When the gas-phase dissociative electron attachment e⁻ + Cu(nacnac)(OH2) → Cu(OH2) + nacnac⁻ (nacnac: N,N'-dimethyl-2,4-pentanediiminato) is calculated with r2SCAN-D4//ωB97X-D3(BJ) (remark: not checked against measurements), the E_th (thermochemical, 0 K) is 2.05 eV.
We ran B2GP-PLYP-D3(BJ)//ωB97X-D3(BJ) on the gas-phase dissociative ionization e⁻ + AsCl2(hmds) → AsCl2⁺ + hmds + 2 e⁻ (hmds: bis(trimethylsilyl)amido) (remark: not checked against measurements) and found that its E_th (thermochemical, 0 K) is 11.94 eV.
When electron-induced charge-separating dissociation of the isolated WF6(THF) complex into WF6⁻ and THF⁺, with the electron scattered (thf: tetrahydrofuran) is calculated with PBE0-D3(BJ)//ωB97X-D3(BJ) (remark: not checked against measurements), the E_th (thermochemical, 0 K) is 6.26 eV.
We ran B2GP-PLYP-D3(BJ)//ωB97X-D3(BJ) on the gas-phase ion-pair formation e⁻ + La(NH2)(OEt)2 → La(NH2)(OEt)⁺ + OEt⁻ + e⁻ (remark: not checked against measurements) and found that its E_th (thermochemical, 0 K) is 7.85 eV.
When the gas-phase dissociative electron attachment e⁻ + Mg(SiMe3)Cl → Mg(SiMe3)⁻ + Cl is calculated with ωB97M-V//ωB97X-D3(BJ) (remark: not checked against measurements), the E_th (thermochemical, 0 K) is 3.99 eV.
We ran PBE0-D3(BJ)//ωB97X-D3(BJ) on the gas-phase dissociative ionization e⁻ + Sc(OH)(OEt)2 → Sc(OH)(OEt)⁺ + OEt + 2 e⁻ (remark: not checked against measurements; a structure keeps a stray imaginary mode) and found that its E_th (thermochemical, 0 K) is 10.43 eV.
When the gas-phase dissociative electron attachment e⁻ + Co(NMe2)2 → Co(NMe2)⁻ + NMe2 is calculated with CCSD(T)//ωB97X-D3(BJ) (remark: not checked against measurements), the E_th (thermochemical, 0 K) is 2.13 eV.
We ran PBE0-D3(BJ)//ωB97X-D3(BJ) on the gas-phase dissociative ionization e⁻ + SeH(NHtBu) → SeH⁺ + NHtBu + 2 e⁻ (remark: not checked against measurements) and found that its E_th (thermochemical, 0 K) is 11.98 eV.
We ran CCSD(T)//ωB97X-D3(BJ) on dissociative electron ionisation of an isolated TaCl4Br molecule giving neutral TaCl4, Br⁺ and 2 outgoing electrons (remark: not checked against measurements) and found that its E_th (thermochemical, 0 K) is 14.59 eV.
When the Cr(C2H4)(CO)4⁻ + CO channel of dissociative attachment to Cr(C2H4)(CO)5 in the gas phase is calculated with r2SCAN-D4//ωB97X-D3(BJ) (remark: not checked against measurements), the E_th (thermochemical, 0 K) is -0.24 eV.
We ran B2GP-PLYP-D3(BJ)//ωB97X-D3(BJ) on the gas-phase dissociative electron attachment e⁻ + WHEt5 → WHEt4⁻ (rearranged) + C2H5 (remark: not checked against measurements; a ground state's spin is unsure) and found that its E_th (thermochemical, 0 K) is 1.03 eV.
When the gas-phase dissociative electron attachment e⁻ + ZrCl3(OEt) → ZrCl3⁻ + OEt is calculated with CCSD(T)//ωB97X-D3(BJ) (remark: not checked against measurements; a ground state's spin is unsure; a structure keeps a stray imaginary mode), the E_th (thermochemical, 0 K) is 3.69 eV.